1. B2 VFe(110) surface, 10.2-Å-thick slab: PET-OMat-S (machine-learned potential) surface energy per unit area 2.39 J/m2
2. β-silicon nitride(0001) surface, 4.4-Å-thick slab: PBE electron affinity 4.59 eV; vs observed: Si3N4 (amorphous): electron affinity 2.1 eV
3. cadmium orthostannate (Cd2SnO4), slab model of the (010) surface, thickness: approx. 10 Å: HSE06 calculated minimum direct energy gap 2.081 eV
4. zincblende mercuric selenide(110) surface (space group F-43m, #216), 20.0-Å-thick slab: PET-OMat-S+D3(BJ) (machine-learned potential) surface energy per unit area 0.31 J/m2